Computed values

We ran LAK on a stack of monoclinic HfO2(010) between TiN(001) electrodes with 3.7 more O per nm² (IF1) (remark: one small model of the interface; the same calculation in HSE06 failed its lab check) and found that its electron barrier from the Fermi level to the oxide's CBM is 1.81 eV. We ran GGA-PBEsol on a stack of monoclinic HfO2(010) between W(110) electrodes with 5.6 more O per nm² (interface 1) (remark: one small model of the interface; the same calculation in HSE06 failed its lab check) and found that its electron barrier from the Fermi level to the oxide's CBM is 0.84 eV. We ran HSE on a platinum-electrode MIM stack, Pt(111)/a-HfO2/Pt(111) (IF1) (remark: one small model of the interface; run without spin; this method failed its lab check) and found that its electron barrier from the Fermi level to the oxide's CBM is 3.23 eV. When a stack of monoclinic HfO2(010) between Mo(110) electrodes (interface 1) is calculated with LAK (remark: one small model of the interface; the same calculation in HSE06 failed its lab check), the electron barrier from the Fermi level to the oxide's CBM is 1.26 eV.